Calculated properties

first-formed intermediate in the aqueous reaction of H3PO4 with the GaSb model cluster GaCl2(H2O)-SbH2 that cleaves the gallium–antimony bond, 3 further explicit waters, etchant at 1 mol/L, a path on which the metal first binds the new group; at this point: with the bond whole and a new group other than water on the metal by ωB97M-V/SMD//B3LYP-D4 -> Ga-Sb Wiberg bond order (bond to the leaving group) 0.99, intrinsic atomic orbital charge on the central Ga 0.64 e, intrinsic atomic orbital charge on the leaving Sb 0.19 e